HSE06-D3(BJ)//r2SCAN+rVV10 predicts that the reaction O-H* + GeCl4 + MeNH2 → O-GeCl3* + MeNH2·HCl (first ligand exchange) on hydroxylated α-cristobalite SiO2(101) (single silanols, 4.9 OH/nm²) (cell area 1.63 nm²) (remark: not checked against measurements) has an E_ads of both molecules co-adsorbed before reaction, negative when bound of -1.43 eV, an E(separated products) − E(separated reactants) of -0.56 eV, a reaction energy at the best site found, after byproduct desorption and relative to the separated reactants of -0.66 eV, a reaction energy ΔE from non-interacting reactants to adsorbed products, desorption not included of -1.95 eV and an energy required to desorb the gaseous product of 1.39 eV.
r2SCAN+rVV10 predicts that an adsorbed Ag2 cluster on the basal plane of monolayer 1T-SnS2 (most favorable stacked or standing-up configuration) has a shortest Ag-Ag internuclear distance in the cluster of 2.58 Å, a distance to the nearest surface S atom of 2.63 Å, a net atomic charge summed over the cluster, Bader method of 0.24 e, a μ_spin(cluster), Hirshfeld of 0.0 μB and a metal–support adhesion energy of the whole cluster, with the free cluster held in its adsorbed shape (positive if bound) of 1.06 eV.
ωB97M-V/C-PCM//B3LYP-D4 gives SiH(OH)2-SiH3 + HF2⁻ + NH4⁺ (aqueous Si–Si cleavage, Si cluster model) (associative reaction path, 1 M etchant as a preformed complex, 3 added explicit waters) (remark: this method missed its lab check; in ωB97M-V/SMD it lies below a neighboring minimum, so is no barrier from that side) a G_rel of the 3rd TS (3 H transfers, T = 25 °C, separated reactants as reference) of 37.2 kJ/mol.
r²SCAN predicts that an O atom (bonded to 3 In and 1 Zn; 3.17 Å from the defect) at an O vacancy (charge +2; the missing O was bonded to 2 In and 1 Ga; nearest metals Ga at 2.1 Å, In at 2.4 Å, In at 2.4 Å, In at 3.5 Å and Ga at 3.7 Å) in amorphous InGaZnO_x (In/Ga/Zn molar ratio 3/2/1) (remark: not checked against measurements; a learned potential made the glass; without the cell's charged background, about 0.2 eV higher per unit of positive charge; with the core hole its sign may differ) has an O 1s BE shift (initial state only) vs. mean O BE of the defect-free film of -0.22 eV and an initial-state chemical shift of the O 1s XPS binding energy from the same atom's defect-free value of 0.21 eV.
r²SCAN predicts that V_O defect in the interface region of HfSiO4 on Si(001) (2.9 Å into the amorphous HfSiO4 from interface 2, the lower (001) face of Si against HfSiO4, at a site bonded to 3 Hf, Fermi level at the VBM of Si, against O2 molecules) (remark: one site in one model; includes a wider rearrangement of the stack; not converged with the cell's size; a lower structure may be missing; not checked against measurements) has a formation energy for a defect charge of +2 of 4.62 eV.
r2SCAN+rVV10//rev-vdW-DF2 predicts that the CC(CF3)O/Ir(100) adsorption system (remark: the same calculation in rev-vdW-DF2 missed its lab check) has a formation energy w.r.t. CH4(g) + H2O(g) + HF(g) + H2(g) of 5.17 eV.
HSE06 (partly with r2SCAN force constants) + T-matrix and Boltzmann transport predicts that Bi on Si's site in β-Si3N4 (P63/m) (charge -1, Bi relaxed off the site, like an interstitial beside a vacancy, no free-carrier scattering, 1e20 defects/cm³, averaged over directions) (remark: the same calculation in r2SCAN missed its lab check on dopants that give free carriers; this method makes the pure crystal's conductivity far too high) has a lattice thermal conductivity at room temperature with defect scattering from the mass difference only of 64.9 W m⁻¹ K⁻¹.
rev-vdW-DF2 predicts that HCO adsorbed on Rh(111) precovered with 1.3 acac per nm² (1.57 nm² cell, acac: acetylacetonate) (remark: this method missed its lab check on clean surfaces) has an E_form (ref. CH4(g), H2O(g), H2(g)) of 1.18 eV.
r2SCAN + T-matrix and Boltzmann transport gives Br_C in 3C-SiC (charge state +1, free-carrier scattering neglected) (remark: this method missed its lab check on dopants that give free carriers; the defect's scattering is probably a little low; may not be converged in the phonon mesh; rough, as it's largely extrapolated to long waves) a lattice part of the thermal conductivity at room temperature with 1 × 10²¹ defects per cm³ of 75.4 W m⁻¹ K⁻¹.
PBEsol ΔSCF on HSE06 geometries gives a Ga atom (bonded to 3 N at 1.97 to 2.08 Å and 1 Ga at 2.67 Å; 1.8 Å from the defect's centre; 0.9 Å into the GaN from the interface at the Ga face (0001) of GaN) at an N vacancy (charge -1; 1.6 Å into the GaN from the interface at the Ga face (0001) of GaN) in a stack of Al0.25Ga0.75N/GaN(0001) with the Al0.25Ga0.75N coherently strained to the substrate (remark: atoms' shifts narrowly missed their lab check; one small model of the interface; the alloy is an ordered stand-in) a Ga 2p core-level shift (CLS) referenced to the same atom in the defect-free cell of -0.79 eV, an initial-state part of the defect-induced Ga 2p BE shift (same atom, with vs. without the defect) of -0.29 eV and a final-state component of the Ga 2p CLS vs. the same atom in the defect-free cell of -0.50 eV.
B3LYP-D4/C-PCM predicts that TS1 for Ge–O cleavage by H3PO4 in the GeO2 cluster model Ge(OGeH3)2(OH)-OGeH3 in aqueous solution (3 further explicit waters, etchant at 1 mol/L, associative path; at this point: Ge-O forms) has a Ge(central)–O(leaving) bond length of 1.799 Å, an absolute value of the imaginary frequency of 65 cm⁻¹, an internuclear distance of the nascent Ge–O bond of 2.426 Å and a ∠(forming bond, bond to LG) of 81 degrees.
DD-PBE0 on HSE06 geometries gives Ni_Si in orthorhombic Si2N2O (Cmc21) (charge -2, spin 1, about C1 symmetry, nucleus: Ni with 1 O at 1.88 Å and 3 N at 1.93 to 1.96 Å, part of the defect and with the most spin) a N↑ − N↓ in the atom's Voronoi cell of 1.768 electrons.